Formula  Space group  System  Theory  Longest Ge–neighbour distance in the first coordination sphere [angstrom]  Mean transverse strain ε_trans [%]
monoclinic Ge1 O6 Si2  C2, monoclinic  +1% uniaxial strain parallel to [001]  DFT (PBE)  1.757  -0.214